{"compound": "surface reaction CH3C(C)C(C)CH2_ads → CH2C(C)C(C)CH2_ads + H_ads on Ru(0001) with 3.9 × 10¹⁴ cm⁻² of preadsorbed O", "system": "surface cell area 1.02 nm²", "method": "RPBE//rev-vdW-DF2", "remark": "not checked against measurements; the layer rearranges into a higher form than its reference, and a lower one may exist", "energy change of the surface reaction, each species adsorbed on its own [eV]": 0.56}
{"compound": "amorphous indium gallium zinc oxide with an atomic ratio of In:Ga:Zn = 5:1:3", "system": "Ga atom (with a share of the trapped electrons; neighbours O at 1.87, 1.88 and 1.95 Å; nearest metal Zn at 2.72 Å; 1.56 Å from the defect) at an O vacancy (charge 0; the missing O was bonded to 1 Ga and 2 Zn; nearest metals Ga at 1.6 Å, Zn at 1.7 Å, Zn at 1.8 Å, In at 3.0 Å and Ga at 3.4 Å)", "method": "r2SCAN", "remark": "a learned potential made the glass", "s-electron gain inside the atomic sphere vs. the same atom with no defect": 0.06}
{"compound": "V_O–F complex near the Si(001)/HfO2 interface", "system": "0.3 Å into the amorphous HfO2 from interface 1, the upper (001) face of Si against HfO2", "method": "HSE06", "remark": "one site in one model; shallow levels aren't counted", "thermodynamically stable charge state across the entire band gap of Si [e]": 1}
{"compound": "cleavage of the SOCl–Cl bond in gas-phase SOCl2", "method": "CCSD(T)//ωB97X-D3(BJ)", "remark": "not checked against measurements", "energy required to break the bond at T = 0 K [eV]": 2.14}
{"compound": "Al", "space_group": "Fm-3m, #225", "system": "under (001)[110] shear, all other stress components relaxed", "method": "RPBE", "remark": "not checked against measurements; in r2SCAN an instability sets in before the peak", "engineering shear strain γ at the ideal shear strength [%]": 21}
{"compound": "pseudomorphic Au on Ta(100)", "system": "1 monolayer", "method": "r²SCAN+rVV10", "surface work function [eV]": 4.98, "d_min between first-ML atoms and substrate Ta [Å]": 2.81, "net atomic charge from Bader analysis, per first-layer atom [e]": -0.76, "top-layer spin magnetic moment per atom (Hirshfeld, absolute value) [μ_B]": 0.00, "d-band center (ε_d) of the topmost layer relative to E_F [eV]": -4.44}
{"compound": "Mo(NMe2)4 adsorbed on hydroxylated α-Al2O3(0001), with 15.3 bridging OH per nm²", "system": "coverage 0.73 per nm², intact", "method": "HSE06-D3//r²SCAN+rVV10", "remark": "not checked against measurements", "adsorbate binding energy E_b (more negative = stronger binding) [eV]": -0.93}
{"compound": "gas-phase reaction GaCp3 + H2O → GaCp2(OH) + CpH", "method": "transition-state theory on PBE0-D3(BJ)", "remark": "not checked against measurements; the barrier from the reactants' complex may be much higher", "decadic logarithm of the rate per molecule (s⁻¹) at T = 200 °C with 100 Pa of the co-reactant": 0.7, "decadic logarithm of the rate per molecule (s⁻¹) at T = 300 °C with 100 Pa of the co-reactant": 0.9, "decadic logarithm of the rate per molecule (s⁻¹) at T = 400 °C with 100 Pa of the co-reactant": 1.1}
{"compound": "InPd", "space_group": "Pm-3m, #221", "method": "RPBE", "remark": "not checked against measurements", "combined area of the spin-up and spin-down Fermi surfaces [Å⁻²]": 33.4, "average Fermi velocity [×10⁵ m/s]": 10.1, "N(E_F) [states/(eV atom)]": 0.427}
{"compound": "gas-phase dissociation SnH2(NCMe) → SnH2 + MeCN", "system": "NCMe: acetonitrile", "method": "ωB97M-V//ωB97X-D3(BJ)", "remark": "not checked against measurements", "energy required to break the bond at T = 0 K [eV]": 0.58}
{"compound": "formation of SiH2F(GeH3) and GeH4 from HF and SiH2(GeH3)2 in aqueous solution", "system": "undissociated solutes at 1 mol L⁻¹ in pure water, no explicit solvent molecules", "method": "DLPNO-CCSD(T)/CBS//B3LYP-D4 plus ωB97M-V/SMD solvation", "remark": "checked against only a few measurements; the continuum hydrates HF too weakly", "ΔG of reaction (25 °C) [kJ mol⁻¹]": -86.2}
{"compound": "amorphous AlOF", "system": "reaction Al(HCOO)2* + F* → Al vacancy + AlF(HCOO)2(g) at a top Al atom (originally bonded to 4 F and 2 O), in a rebuilt form of the surface, 1.39 nm² cell", "method": "rev-vdW-DF2//r²SCAN+rVV10", "remark": "not checked against measurements; a state may be metastable; one site of one small amorphous model", "desorption energy (E_des) of the etch product [eV]": 5.18}
{"compound": "tin adatom on a free-standing trigonal-prismatic (2H) MoSe2 monolayer", "method": "rev-vdW-DF2", "remark": "not checked against measurements", "binding energy of the free neutral atom to the sheet (positive if bound) [eV]": 1.12}
{"compound": "gas-phase reaction Al(N(CH3)2)2(dmap) → Al(CH3N(CH2)CH2CH(CH3)O)(N(CH3)2) + HN(CH3)2", "system": "dmap: 1-dimethylamino-2-propoxide", "method": "RPBE//PBE0-D3(BJ)", "remark": "the same calculation in ωB97M-V missed its lab check on main-group barriers", "one-step enthalpy of activation, 298 K [kJ mol⁻¹]": 152.0}
{"compound": "lone Cu adatom on W(110) with 0.5 ML of O preadsorbed at threefold hollows in a (2×1) pattern", "system": "not reacted with the substrate", "method": "PBEsol", "remark": "the same calculation in r2SCAN+rVV10 missed its lab check", "energy released on adsorbing a free atom from vacuum (positive if exothermic) [eV]": 3.18}
{"compound": "non-polar orthorhombic (Pbcn) HfO2", "system": "clamped to the polar phase's (001) plane at +1% biaxial strain, in its own lowest orientation", "method": "HSE06 on r²SCAN+rVV10 geometries", "remark": "not checked against measurements", "relative energy with respect to the ferroelectric Pca2_1 film [meV per formula unit]": 28.4}